{"compound": "Zr3NbC4", "space_group": "R-3m", "method": "GGA-PBEsol", "cell parameter a [Å]": 3.260, "c-axis lattice parameter [Å]": 31.98, "ρ [g/cm^3]": 7.019, "average nearest-neighbour interatomic distance [Å]": 2.293, "distance from niobium to the closest atom in its first coordination shell [Å]": 2.256, "maximum distance from Nb to its first-shell neighbors [Å]": 2.256}
{"compound": "Sr2AsH", "space_group": "P4/mmm", "method": "GGA-PBE", "cell parameter a [Å]": 5.096, "c-axis lattice parameter [Å]": 4.116, "ρ [g/cm^3]": 3.902, "average nearest-neighbour interatomic distance [Å]": 2.730}
{"compound": "matlockite-type BaFCl", "method": "GGA-PBE", "cell parameter a [Å]": 4.431, "c-axis lattice parameter [Å]": 7.328, "ρ [g/cm^3]": 4.426, "average nearest-neighbour interatomic distance [Å]": 2.864, "experiment": "a = 4.391 Å (PbFCl type), density 4.51 g/cm³ (tetragonal, 291 K)"}
{"compound": "MoN", "space_group": "No. 194", "system": "+1.6% axial strain in the [0001] direction", "method": "GGA-PBEsol", "cell parameter a [Å]": 2.822, "c-axis lattice parameter [Å]": 11.49, "ρ [g/cm^3]": 9.216, "average nearest-neighbour interatomic distance [Å]": 2.155, "distance from molybdenum to the closest atom in its first coordination shell [Å]": 2.139, "maximum distance from Mo to its first-shell neighbors [Å]": 2.206, "experiment": "unstrained MoN (phase not stated): density 9180 kg/m³"}